DFT results

Task: estimate the r²SCAN+SOC result for PbCdSn2Se4 (P2/m) (-0.75% uniaxial strain along [100]).
Answer: strain energy 0.241 meV atom⁻¹ and uniaxial stress σ (positive in tension) -0.389 GPa

Task: estimate the PBEsol result for BaSr2CaSe4 (P2/m) (-3% uniaxial strain along [100]).
Answer: strain energy 5.005 meV atom⁻¹ and uniaxial stress σ (positive in tension) -1.746 GPa